r²SCAN ΔSCF on r²SCAN+rVV10 geometries gives an O atom (bonded to O and Al of the surface) of adsorbed atomic O on clean (0001)-oriented α-Al2O3 surface (0.73 nm⁻² coverage) (remark: not checked against measurements) an O 1s XPS shift due to initial-state effects, relative to O with 2 bonded H neighbors in H2O vapor of 0.43 eV.
r²SCAN ΔSCF on r²SCAN+rVV10 geometries gives an O atom (in C6H20HfLaN3O2; bonded to 2 H and La; donating an H bond to O) of the adsorbed product of the step La-O-H* + Hf(NMe2)4 → La-O-Hf(NMe2)3* + HNMe2 (earlier: LaCp3 binds at O-H and loses Cp as CpH, then H2O replaces the grafted group's Cp with OH, releasing CpH (twice)) on α-cristobalite SiO2 (101) with silanol number αOH = 4.9 nm⁻² (single silanols) (0.61 nm⁻² coverage) (remark: not checked against measurements; the product may have lower forms) an O 1s XPS shift due to initial-state effects, relative to O with 2 bonded H neighbors in H2O vapor of 1.36 eV.
r²SCAN ΔSCF on r²SCAN+rVV10 geometries gives an O atom (bonded to H and O, and to Hf of the surface; donating an H bond to O) of intact adsorbed H2O2 on hydroxylated (-111) face of monoclinic-phase HfO2 bearing 2.3 terminal and 2.3 bridging OH groups per square nanometer (0.76 nm⁻² coverage) (remark: its lab check passed, but had no case like this) an initial-state term of ΔEB(O 1s) relative to the substrate line of 2.25 eV.
PBEsol ΔSCF on HSE06 geometries predicts that an O atom (bonded to 2 Si at 1.64 Å with an angle of 128°; 3.6 Å from the defect's centre; 3.1 Å into the amorphous SiO2 from the interface) at a Si dangling bond (backed by three O) (charge 0; spin moment 1 μB; 3.5 Å into the amorphous SiO2 from the interface) in a stack of SiO2 on Si(110) (model 2) (remark: atoms' shifts narrowly missed their lab check; one small model of the interface) has an O 1s ΔBE, initial-state part (with defect minus without, same atom) of 0.01 eV and an O 1s chemical shift due to final-state effects, relative to the same atom in the defect-free system of -0.01 eV.
r²SCAN ΔSCF on r²SCAN+rVV10 geometries gives a surface O atom (bonded to H and 2 La, and to Hf of the adsorbate; donating an H bond to O; 0.1 Å above the adsorbate-free surface's top heavy atom; one of 2 alike) beside the adsorbed product of the step O-H* + HfCl4 → O-HfCl3* + HCl on hydroxylated hexagonal La2O3(0001) (10.0 OH/nm²) (0.83 nm⁻² coverage) (remark: its lab check passed, but had no case like this; one of several forms of this termination; the surface is metastable, as it has a lower form; the substrate's O line converged slowly; the product may have lower forms) an initial-state term of ΔEB(O 1s) relative to the substrate line of 1.47 eV.